Simulation summary

Formula & Symmetry & Case & Functional & Remark & CBM depth below vacuum [eV] \\
\hline
Sr$_{2}$AgO$_{2}$Br(11-20) & R-3m & 8.0 Å slab & DFT-PBEsol & - & 1.7 \\
MgLa$_{2}$HfO$_{6}$ & - & (11-20) film, ~11 Å thick, outermost O replaced by Se & DFT-HSE06 & - & 3.8 \\
GeS & - & sheet & HISS & doubtful & 3.8 \\
VAlO$_{3}$(100) & P2$_{1}$/m & 9.8 Å slab & DFT-HSE06 & not the ground state & 3.5 \\
In$_{2}$GeTe(110) & I-42d & 9.0 Å slab & DFT-PBEsol & - & 3.9 \\
KZnP & - & (11-20) film, ~8 Å thick, outermost K replaced by Rb & DFT-HSE06 & - & 1.8 \\
Ni$_{2}$Ge$_{3}$O$_{8}$(100) & C2/m & 9.4 Å slab & DFT-HSE06 & - & 2.5 \\
Fr$_{5}$HF$_{4}$(001) & I4/m & 12.3 Å slab & HISS & - & 0.5 \\